Compound	Symmetry	System	Method	Remark	Result
gaseous RhF(NH2)⁺	-	triplet, cation of: amidofluororhodium	B2GP-PLYP-D3(BJ)//ωB97X-D3(BJ)	a ground state's spin is unsure; spin-contaminated	electronic spin-state splitting E_quintet − E_triplet 0.18 eV
Rh(111) surface reaction between an adsorbed hfac ligand and CH₃OH* that produces H(hfac)* and CH₃O*	-	Hhfac: hexafluoroacetylacetone (enol), hfac: hexafluoroacetylacetonate	RPBE//rev-vdW-DF2	not checked against measurements	ΔE_rxn (species adsorbed separately) 0.05 eV
polar orthorhombic HfO₂ (space group Pca2_1) with 3.12% of the cations replaced by La and 1.56% of the anions replaced by F	-	σ = 0, Hf₃₁LaO₆₃F SQS (one configuration), monodomain, direction 1 = longest axis, direction 3 = +P defined from the fluorite structure	DFT-PBEsol	not checked against measurements	C11 379 GPa; C22 388 GPa; C33 375 GPa; C23 131 GPa; C13 116 GPa; C12 151 GPa
polar o-Hf₀.₅Zr₀.₅O₂ with 3.12% of the cations replaced by Ca and 1.56% of the O sites left vacant as compensation	-	uniform switching with polar-spacer interchange, (111) film, ε_biax = +1%, one quasirandom Zr₁₆Hf₁₅CaO₆₃ cell	DFT-r2SCAN	the same calculation in r2SCAN+rVV10 missed its lab check; real films switch at far lower fields	intrinsic coercive field from the maximum slope of the switching path, forward 9.9 MV/cm; intrinsic coercive field from the maximum slope of the switching path, backward 10.0 MV/cm
manganese cluster (n = 2) on a bare monoclinic-phase HfO₂(1̄11) substrate	-	lowest-energy isomer identified, without surface reaction	rev-vdW-DF2	the same calculation in r2SCAN+rVV10 missed its lab check; rests on an intact structure that is metastable against reacting with the surface	energy released per atom when isolated adatoms aggregate into the cluster (positive if exothermic) 0.37 eV; adatom detachment energy (one atom, final state an isolated adatom) 0.73 eV
fluorinated anatase TiO2(101), with 10.3 F per nm²	-	reaction Ti* + 4 F* + 2 HCl(g) → Ti vacancy + TiF2Cl2(g) + 2 HF(g) at a top Ti atom (originally bonded to 4 O and 2 F), 1.16 nm² cell	rev-vdW-DF2//r2SCAN+rVV10	r2SCAN+rVV10 missed its lab check on which materials etch	overall reaction energy, normalised to the number of atoms removed 3.34 eV
an O vacancy near the interface of amorphous SiO2 on amorphous InGaZnO4	-	5.6 Å into the amorphous SiO2 from interface 2, at a site bonded to 2 Si	DFT-HSE06	one site in one model; not converged with the cell's size; this method missed its lab check; includes rebonding	mass-weighted distortion ΔQ (+2/0) 18.3 amu^½ Å
silicon	Fd3̄m	He in an interstitial site at the intrinsic (111) stacking fault, charge state 0	PBEsol on rescaled r2SCAN geometries (VASP)	not checked against measurements	segregation energy at the lowest-energy site in the fault (negative = bound) -0.296 eV
W in place of one Ti atom 0.2 Å below the TiN(100) surface	-	-	rev-vdW-DF2	this method missed its lab check on pure metals	energy to replace one titanium atom with tungsten using the elemental solids as reservoirs 3.34 eV; ΔE_seg (this site minus the equivalent site at 4.2 Å depth) -0.22 eV
rearranged form of bare β-Si3N4(0001)	-	recoil ejection of N from the surface, kick 50° from the outward normal at a random open azimuth to the N atom, which has 2 N-Si bonds to the surface and is outermost, 1.50 nm² cell at 0 K	PBEsol on r2SCAN geometries	not checked against measurements	energy to remove a neutral N atom to infinity without relaxation 8.00 eV
the reaction Mo(PhEt)* + O* → Mo* + cyclo[C(CH2CH3)CHCH(O)CHCHCH]* on Mo(111)	-	PhEt: ethylbenzene	RPBE//rev-vdW-DF2	this method puts whole depositions too far uphill	ΔE_rxn (species adsorbed separately) 2.02 eV
Mo–F bond scission in MoF* to give Mo* and F* on Si-terminated hexagonal MoSi₂(101̄1)	-	-	RPBE//rev-vdW-DF2	the saddle has no imaginary mode on a rigid slab; an earlier saddle may be higher	activation energy (Ea) relative to the adsorbed reactant state 1.09 eV
Sn-doped antipolar o-HfO₂ (Pbca) with Sn on 3.12% of cation sites and 1.56% of O sites vacant without charge compensation	-	zero external stress, random alloy modelled by one Hf₃₁SnO₆₃ SQS	HSE06 on r2SCAN+rVV10 geometries	not checked against measurements	total energy relative to the ferroelectric orthorhombic phase (Pca21) -7.1 meV per formula unit
a-Al₂O₃ (7.2 OH/nm²)	-	reaction O-H* + MoCl5 → O-MoCl4* + HCl at a full inhibitor layer of (dimethylamino)trimethylsilane (bound by SiMe3(NMe2) + H* → SiC3H9* + C2H7N; 2.7 per nm²), less one molecule per cell,, at a gas pressure of 10 Pa, in a 1.11 nm² simulation cell	transition-state theory on rev-vdW-DF2//r2SCAN+rVV10	not checked against measurements; one patch of a glass that a learned potential made; the slab has a lower form; with estimated vibrations	log10 kr (reverse reaction, kr in s⁻¹) at 400 °C 12.3; log10 of the fraction of impinging molecules that react at 400 °C 0.0
thermal ALD of Ir on Ir(111) from Ir(C2H4)2Cp, then CH3CH2I, then H2	-	doses: 10 Pa for 2 s then 100 Pa for 10 s then 100 Pa for 10 s, with 5 s purges	a mean-field microkinetic model on optB88-vdW//rev-vdW-DF2 (worse than guessing on published processes)	this model missed its lab check; the model has no sink for the precursor's carbon, so any that stays limits growth; no growth of Ir; that may be false, as this functional puts deposition too far uphill; not yet steady	net areal density of Ir atoms added per cycle at 100 °C 0.0056 atoms/nm²
clean (0001) facet of Ru	-	tricarbonyl(trimethylenemethane)ruthenium adsorbed on a full inhibitor layer of benzaldehyde (bound by benzaldehyde → C7H5O* + ½ H2; 2.5 per nm²), at a gas pressure of 10 Pa, in a 1.57 nm² simulation cell	transition-state theory on r2SCAN+rVV10	not checked against measurements; with estimated vibrations	log10 of the equilibrium fractional coverage by the intact molecule at 250 °C, ignoring reactions -7.2
amorphous In-Ga-Zn oxide (In:Ga:Zn = 5:1:3)	-	In atom (bonded to 6 O at 2.10 to 2.29 Å), defect-free, quenched sample 3	LAK on r2SCAN geometries	such values missed their lab check, which had only other elements; a learned potential made the glass	C_Q(¹¹⁵In) 214 MHz
dissociation of adsorbed SiFI₃ into SiFI₂* and I* on Si-terminated C54 TiSi₂(111)	-	-	harmonic transition-state theory on rev-vdW-DF2	this method missed its lab check on barriers	200 °C forward rate constant, log10(k/s⁻¹) 11.1; 300 °C forward rate constant, log10(k/s⁻¹) 11.4; 400 °C forward rate constant, log10(k/s⁻¹) 11.5; log10 of the reverse rate constant in s⁻¹ at 300 °C, per site at unit coverages 0.6; reactive sticking coefficient at 300 °C (log10) -0.6
an adlayer of NH2 on Co/Si-terminated CoSi(100)	-	1.17 nm² cell	RPBE//rev-vdW-DF2	not checked against measurements; the surface itself rearranges; at best metastable in rev-vdW-DF2; a forced packing, past saturation	ΔEf per adsorbate at 16.2 nm^-2 vs. NH₃(g) and H₂(g), mean 1.03 eV
the (11-20) twin boundary in WC-type WC	-	-	DFT-r2SCAN	not checked against measurements	GB energy 2.794 J/m²; excess volume per unit interface area 0.08 Å
HCl-modified GaN(0001) (1.0 HCl adsorbed per nm², top Ga initially 75% OH-capped and 25% H₂O-capped)	-	1.05 nm² slab cell	r2SCAN+rVV10	the polar slab has an unscreened field; the starting surface has a lower form	vacuum level offset between the modified and unmodified surfaces (modified minus unmodified), referenced to the bulk-like region of the slab 0.39 eV
gas-phase DEA channel Hf(SH)₄ + e⁻ → Hf(SH)₃ + SH⁻	-	-	B2GP-PLYP-D3(BJ)//ωB97X-D3(BJ)	not checked against measurements	thermodynamic threshold energy at 0 K 2.04 eV
isolated neutral Ge–Mo atom pair	-	lowest-energy state found, ratio of the interatomic potential to the unscreened nuclear repulsion	scalar-relativistic r2SCAN	not checked against measurements	screening function at an interatomic distance of 0.7 Å 0.0224; screening function at an interatomic distance of 0.8 Å 0.0154; screening function at an interatomic distance of 0.9 Å 0.0109; screening function at an interatomic distance of 1 Å 0.00779; screening function at an interatomic distance of 1.1 Å 0.00555; screening function at an interatomic distance of 1.2 Å 0.00392
w-Al₀.₆₇Sc₀.₃₃N:(Ca,O) with Ca substituting 4.17% of cations and O substituting 4.17% of anions	-	zero external stress, random alloy modelled by one Al₃₀Sc₁₆Ca₂N₄₆O₂ SQS	r2SCAN+rVV10	-	Bader charge of Al (average) 2.49 e; Bader charge of Sc (average) 1.89 e; Bader charge of Ca (average) 1.45 e; Bader charge of N (average) -2.28 e; Bader charge of O (average) -1.48 e
layered hexagonal polymorph of AlN (kept unbuckled) with yttrium on 8.33% of all metal sites and every other basal plane left dopant-free	-	Al₄₄Y₄N₄₈ supercell, zero stress	r2SCAN+rVV10	not checked against measurements	lattice constant a 3.342 Å; c 4.274 Å
amorphous multicomponent oxide with In, Ga and Zn cations in a mole ratio of 2:3:1	-	O atom (neighbours Ga at 1.94 Å (which has 6 O), Ga at 1.97 Å (5 O), In at 2.06 Å (5 O); 2.81 Å from the defect) at an O vacancy (charge 0; the missing O was bonded to 2 In and 1 Ga; nearest metals In at 2.2 Å, In at 2.3 Å, Ga at 2.9 Å, In at 3.0 Å and Zn at 3.4 Å)	HSE06 ΔSCF on r2SCAN geometries	not checked against measurements; a learned potential made the glass; it may ionize in a larger cell	O 1s core-level binding energy shift relative to the O average in the defect-free film -0.58 eV
a Si dangling bond (backed by three O) near the interface of SiO2 on Si0.75Ge0.25(001) strained to Si	-	3.6 Å into the amorphous SiO2 from interface 2, total charge 0, reaction: Si-H + HCl → Si-Cl + H2	DFT-r2SCAN	one path at one site in one model; not checked against measurements	Ea,fwd 1.57 eV; barrier height for the reverse reaction 2.07 eV; reaction energy -0.50 eV
gas-phase reaction Co(CH2CHCH2)(CO)3 → Co(CH2CHCH2)(CO)2 + CO	-	-	optB88-vdW//PBE0-D3(BJ)	the same calculation in ωB97M-V missed its lab check	ΔrH(298 K) 115.1 kJ/mol
InGaZnO₄ in a low-density amorphous state at 5.53 g/cm³	-	In atom (bonded to 5 O and 1 H; to 5 O without the defect; 2.34 Å from the defect) at interstitial H (charge -1; as H on metal; nearest metals In at 1.9 Å, In at 2.3 Å, Ga at 3.2 Å, In at 3.2 Å and In at 3.3 Å)	HSE06 on r2SCAN geometries	such values missed their lab check, which had only other elements; a learned potential made the glass; usually not the lowest form at this charge	C_Q(¹¹⁵In) -366 MHz
inward migration of atomic hydrogen at the (111) surface of copper	-	15.8 hydrogen adatoms per square nanometer (8 per cell), all left on the surface but the most weakly bound, which moves from its best buried site no deeper than 2.15 Å to its best site 2.15 to 4.3 Å deep	RPBE on rescaled rev-vdW-DF2 geometries	not checked against measurements; metastable, as a structure with another adatom moved lies lower; the saddle leads to a state with another adatom moved	overall activation energy (no ZPE) 0.22 eV
pseudomorphic Nb film on the bare TiC(100) surface	-	-	RPBE	the same calculation in r2SCAN+rVV10 missed its lab check on wetting	differential formation energy per atom of monolayer 1, unstrained bulk metal reference (wetting if negative) 0.55 eV; ΔE per atom for adding monolayer 2 from unstrained bulk metal 0.25 eV; ΔE per atom for adding monolayer 3 from unstrained bulk metal 0.14 eV; Δγ for the first monolayer, bulk-metal reference 0.94 J/m²; per-atom atomization energy of the first adsorbed monolayer, to free atoms and the bare substrate 5.84 eV
amorphous multicomponent oxide with In, Ga and Zn cations in a mole ratio of 10:1:1	-	O atom (bonded to 3 In; 3.19 Å from the defect) at an O vacancy (charge 0; the missing O was bonded to 2 In and 1 Zn; nearest metals In at 1.7 Å, In at 1.9 Å, Zn at 2.1 Å, In at 3.4 Å and In at 3.5 Å)	DFT-r2SCAN	such values missed their lab check; a learned potential made the glass; it may ionize in a larger cell	NQCC C_Q for ¹⁷O -3.74 MHz; quadrupolar asymmetry parameter ηQ 0.58